Sn₂Ni₉Hf (P4/mmm, tetragonal)
functional: r²SCAN
field gradient Vzz (Hf): 4.93 ×10²¹ V/m²
field gradient's asymmetry (Hf): 0.00
quadrupole coupling size (Hf): 402 MHz
highest NQR line (Hf): 86.1 MHz
field gradient Vzz (Sn): 0.63 ×10²¹ V/m²
field gradient's asymmetry (Sn): 0.00

ScCrPt6 (P4/mmm)
functional: r²SCAN
electrons per atom (filled shells, Sc 3d): 1.9
band centre from the Fermi level (filled shells, Sc 3d): -3.20 eV
electrons per atom (filled shells, Cr 3d): 4.9
band centre from the Fermi level (filled shells, Cr 3d): -1.87 eV
electrons per atom (filled shells, Pt 5d): 8.9
band centre from the Fermi level (filled shells, Pt 5d): -3.51 eV